The reaction [C4H9O3P]H* + RuO4 → [C4H9O3P]ORuO2(OH)* at a full inhibitor layer of butylphosphonic acid (bound by BuPO3H2 + OH* → PC4H10O3* + H2O; 0.7 per nm²) on methylated amorphous SiO2 (a model of SiOCH), with 2.8 Si-CH3 and 1.4 OH per nm² (1.45 nm² cell, gas at 10 Pa) was studied in transition-state theory on rev-vdW-DF2//r2SCAN+rVV10 (remark: not checked against measurements; one patch of a glass that a learned potential made; the slab may have a lower form; with estimated vibrations), where its log10(net TOF / s⁻¹) at 150 °C, without competing reactions equals -6.1, its log10(net TOF / s⁻¹) at 250 °C, without competing reactions equals -4.7 and its log10(net TOF / s⁻¹) at 350 °C, without competing reactions equals -4.4.
Within transition-state theory on HSE06-D3(BJ)//r2SCAN+rVV10, the reaction aniline → NHPh* + H* (by N-H scission) on HfO₂(-111) (monoclinic, hydroxylated, terminal OH 2.3/nm², bridging OH 2.3/nm²) (A = 1.31 nm², P = 10 Pa) (remark: r2SCAN+rVV10 missed its lab check on sticking probabilities; the adsorbed and transition states count from slightly different forms of the surface; the product can fall back, so it assumes a further step that takes 1 s; the reference surface relaxed to a lower form; the surface rearranged as it relaxed; with estimated vibrations) is found to have a log10(net TOF / s⁻¹) at 150 °C, without competing reactions of -6.8, a log10(net TOF / s⁻¹) at 250 °C, without competing reactions of -5.4, a log10(net TOF / s⁻¹) at 350 °C, without competing reactions of -5.0 and a log10(net TOF / s⁻¹) at 450 °C, without competing reactions of -6.0.
Within transition-state theory on ωB97M-V//r2SCAN+rVV10, the reaction N-H* + Ta(NMe2)5 → N-Ta(NMe2)4* + HNMe2 (Ta(NMe2)5 = pentakis(dimethylamido)tantalum) on amorphous Si₃N₄ surface with 4.3 NH₂ nm⁻² and 4.3 NH nm⁻² (A = 1.16 nm², P = 10 Pa) (remark: r2SCAN+rVV10 missed its lab check on sticking probabilities; its edge-sharing tetrahedra may be unusually reactive; one patch of a glass that a learned potential made; the slab has a lower form) is found to have a log10(net TOF / s⁻¹) at 150 °C, without competing reactions of 2.3, a log10(net TOF / s⁻¹) at 250 °C, without competing reactions of 1.2, a log10(net TOF / s⁻¹) at 350 °C, without competing reactions of 0.4 and a log10(net TOF / s⁻¹) at 450 °C, without competing reactions of -0.1.
The reaction MoCp2H2 → MoH(C5H5)2* + H* (MoCp2H2 = bis(cyclopentadienyl)dihydridomolybdenum) at a full inhibitor layer of acetic acid (bound by AcOH → C2H3O2* + ½ H2; 7.4 per nm²), less one molecule per cell, on W (110), bare (A = 1.48 nm², P = 10 Pa) was studied in transition-state theory on optB88-vdW//r2SCAN+rVV10 (remark: not checked against measurements; from a constrained structure, not a true saddle; its electronic state is in doubt; the final products' energy is unknown; the inhibitors move aside, over an unknown barrier; with estimated vibrations), where its log10(net TOF / s⁻¹) at 150 °C, without competing reactions equals -34.1, its log10(net TOF / s⁻¹) at 250 °C, without competing reactions equals -27.7 and its log10(net TOF / s⁻¹) at 350 °C, without competing reactions equals -23.4.
The reaction RuCpEt(CO)2 → Ru(C5H5)Et(CO)* + CO* (RuCpEt(CO)2 = dicarbonyl(cyclopentadienyl)(ethyl)ruthenium) at a full inhibitor layer of acetylacetone (enol) (bound by Hacac → C5H7O2* + ½ H2; 2.5 per nm²) on Ru (0001), bare (A = 1.57 nm², P = 10 Pa) was studied in transition-state theory on r2SCAN+rVV10 (remark: not checked against measurements; from a constrained structure, not a true saddle; the inhibitors move aside, over an unknown barrier; the product can fall back, so it assumes a further step that takes 1 s; with estimated vibrations), where its log10(net TOF / s⁻¹) at 150 °C, without competing reactions equals -15.3, its log10(net TOF / s⁻¹) at 250 °C, without competing reactions equals -15.2 and its log10(net TOF / s⁻¹) at 350 °C, without competing reactions equals -15.1.
Within transition-state theory on ωB97M-V//r2SCAN+rVV10, the reaction Mo(cht)(CO)3 → Mo(cht)(CO)2* + CO (Mo(cht)(CO)3 = tricarbonyl(cycloheptatriene)molybdenum) at a full inhibitor layer of acetic acid (bound by AcOH + OH* → C2H3O2* + H2O; 5.4 per nm²), less one molecule per cell, on amorphous Al2O3 with 7.2 OH per nm² (1.11 nm² cell, gas at 10 Pa) (remark: not checked against measurements; a spectator ligand has slipped on or left its metal; one patch of a glass that a learned potential made; the reference layer relaxed to a lower form; the slab has a lower form; with estimated vibrations) is found to have a log10(net TOF / s⁻¹) at 150 °C, without competing reactions of -20.2, a log10(net TOF / s⁻¹) at 250 °C, without competing reactions of -16.8 and a log10(net TOF / s⁻¹) at 350 °C, without competing reactions of -14.4.